First-principles data

tetragonal Ta₂Sn (#139) / r2SCAN / formation enthalpy: 0.0 eV per atom
Hf2Pb2CGe3 (Pmm2) / MS2 (remark: doubtful: it includes the strain energy of another functional's geometry) / formation enthalpy: 0.5 eV per atom
Co3Ni5 (P2/m) / r2SCAN / formation enthalpy: 0.0 eV per atom
rhombohedral RbAgF₂ (#166) / SevenNet-l3i5 (machine-learned potential) / formation enthalpy: -1.9 eV per atom
rhombohedral YLuAl₂O₆ (#148) / PBEsol / formation enthalpy: -3.2 eV per atom
trigonal Ba₂SrBi₂ (#164) / PBEsol / formation enthalpy: -0.9 eV per atom
triclinic In₄Bi₃SbS₄ (#1) / r²SCAN+D3(BJ) / formation enthalpy: -0.5 eV per atom
orthorhombic K₂NaBr₃ (#71) / r2SCAN / formation enthalpy: -2.0 eV per atom
Cs2MoOI5 (I4mm) / PBEsol (remark: not the ground state) / formation enthalpy: -1.2 eV per atom
tetragonal WPdNi₂ (#119) / MACE-MPA-0 (machine-learned potential) / formation enthalpy: 0.0 eV per atom
δ-rubidium lead triiodide / AM05 (remark: doubtful: it includes the strain energy of another functional's geometry) / formation enthalpy: -1.1 eV per atom
tetragonal YTi₂Al₄ (#139) / LDA / formation enthalpy: -0.5 eV per atom
orthorhombic BaCaPd₄Zn₄ (#65) / WC (remark: doubtful: it includes the strain energy of another functional's geometry) / formation enthalpy: -0.5 eV per atom
tetragonal CdSnBi₂ (#122) / WC (remark: doubtful: it includes the strain energy of another functional's geometry) / formation enthalpy: 0.1 eV per atom
monoclinic Mg₂CdZnS₄ (#8) / LDA / formation enthalpy: -1.1 eV per atom
tetragonal CaSnSe₂ (#123) / r2SCAN / formation enthalpy: -1.4 eV per atom
ZrWS3Te (P3m1) / optB88-vdW / formation enthalpy: -1.0 eV per atom
rhombohedral Co₄P₄Se₃S (#146) / HSE06 / formation enthalpy: -0.5 eV per atom
trigonal TiSiC₂ (#156) / LDA (remark: doubtful: it includes the strain energy of another functional's geometry) / formation enthalpy: -0.1 eV per atom
IrCu3Al2 (Cmmm) / optB88-vdW / formation enthalpy: -0.3 eV per atom
orthorhombic Li₂PbGeSe₂S₂ (#42) / PBEsol / formation enthalpy: -0.8 eV per atom
rhombohedral NaTlTe₂ (#166) / revTPSS (remark: doubtful: it includes the strain energy of another functional's geometry) / formation enthalpy: -0.3 eV per atom
orthorhombic Al₂BiSbO₈ (#65) / HSE06 / formation enthalpy: -1.9 eV per atom
tetragonal Sr₄PBiO (#107) / SevenNet-l3i5 (machine-learned potential) / formation enthalpy: -1.5 eV per atom